Computed values

formula; symmetry; functional; result
KAg3Mn(CN)6; P312; DFT (r2SCAN); "avg. Bader charge (K) 0.88 e; avg. Bader charge (Ag) 0.47 e; avg. Bader charge (Mn) 1.62 e; avg. Bader charge (C) 0.84 e; avg. Bader charge (N) -1.49 e"
YSc2Al9 intermetallic; P4/mmm, #123; DFT (r2SCAN); "avg. Bader charge (Y) 1.22 e; avg. Bader charge (Sc) 1.27 e; avg. Bader charge (Al) -0.42 e"